Task: estimate the r²SCAN on HSE06 geometries result for Re at the Ga position in gallium nitride (GaN) (charge +3, spin 1/2, about Cs symmetry, nucleus: Ga with 4 N at 1.91 to 2.05 Å, 3.28 Å from the atom with the most spin, mean of 4 alike) (remark: the isotropic part lacks core polarization; in a test radical the isotropic part was over 25% off the all-electron value).
Answer: isotropic hyperfine parameter a(⁶⁹Ga) 66.9 MHz and ⁶⁹Ga anisotropic hyperfine parameter b (A∥ = a + 2b) 6.22 MHz

Q: What does HSE06 give for the complex formed by Be at the Ga position and antisite As on the Ga sublattice in gallium arsenide (GaAs) (charge 0, spin 1/2, about Cs symmetry, nucleus: Ga with 4 As at 2.45 to 2.46 Å, 14.16 Å from the atom with the most spin) (remark: the isotropic part lacks core polarization)?
A: The isotropic hyperfine parameter a(⁶⁹Ga) is 31.1 MHz and the ⁶⁹Ga anisotropic hyperfine parameter b (A∥ = a + 2b) is -0.43 MHz.

Task: estimate the DD-PBE0 on HSE06 geometries result for the complex formed by a vacancy on the Ga sublattice and In at the Ga position in monoclinic gallium oxide (charge -2, spin 1/2, on the Ga site with 4 O at a mean 1.84 Å and the Ga site with 6 O at a mean 2.00 Å, about Cs symmetry, nucleus: Ga with 4 O at 1.83 to 1.87 Å, 3.23 Å from the atom with the most spin, mean of 2 alike) (remark: the isotropic part lacks core polarization).
Answer: isotropic hyperfine parameter a(⁶⁹Ga) -3.11 MHz and ⁶⁹Ga anisotropic hyperfine parameter b (A∥ = a + 2b) 0.42 MHz

Q: What does DD-PBE0 on HSE06 geometries give for the complex formed by a vacancy on the Ga sublattice and N at the P position in gallium phosphide (GaP) (charge -2, spin 1/2, about C1 symmetry, nucleus: Ga with 4 P at 2.37 to 2.41 Å, 5.58 Å from the atom with the most spin) (remark: the isotropic part lacks core polarization)?
A: The isotropic hyperfine parameter a(⁶⁹Ga) is 41.3 MHz and the ⁶⁹Ga anisotropic hyperfine parameter b (A∥ = a + 2b) is 8.54 MHz.